We ran DFT-PBEsol on WS3 (No. 74) and found that its calculated band gap is 0.0 eV.